Computed values

| Formula | Space group | System | Functional | Theoretical max. energy gap near EF [eV] | Theoretical E_gap (HOMO-LUMO) [eV] | net μ_spin per cell [μ_B] | Maximum atom-resolved spin moment [μ_B] |
|---|---|---|---|---|---|---|---|
| Cs3IrO4 | No. 139 | sulfur substitutional on oxygen, site fraction 1/16 | HISS | 1.994 | 1.994 | 8 | 0.858 |